Simulation summary

Q: What does GGA-PBEsol give for MoRu3Co2 intermetallic [P-6m2]?
A: The transverse speed of sound in a polycrystal is 3.559 km/s and the elastic Debye temperature is 505.8 K.

Q: What does HSE give for SrScAl2 intermetallic [Amm2]?
A: The transverse speed of sound in a polycrystal is 3.262 km/s and the elastic Debye temperature is 364.2 K.

Q: What does r²SCAN give for In2Al2AsSb3 [P-4m2]?
A: The transverse speed of sound in a polycrystal is 2.396 km/s and the elastic Debye temperature is 254.6 K.

Q: What does MACE-MPA-0 (machine-learned potential) give for HgTlInSnI4 [Cm]?
A: The transverse speed of sound in a polycrystal is 0.882 km/s and the elastic Debye temperature is 83.46 K.

Q: What does SevenNet-0 (machine-learned potential) give for Zn3CdO2SeS [P1]?
A: The transverse speed of sound in a polycrystal is 2.135 km/s and the elastic Debye temperature is 273.8 K.

Task: estimate the GGA-PBEsol result for NaSbO2 [C2/c].
Answer: transverse speed of sound in a polycrystal 2.167 km/s and elastic Debye temperature 289.7 K

Task: estimate the GGA-PBEsol result for NaLa2RbTe4 (sodium lanthanum rubidium telluride) [P2/m].
Answer: transverse speed of sound in a polycrystal 1.701 km/s and elastic Debye temperature 169.0 K

Q: What does GGA-PBEsol give for Mg3SSeTe [Cm]?
A: The transverse speed of sound in a polycrystal is 2.144 km/s and the elastic Debye temperature is 239.4 K.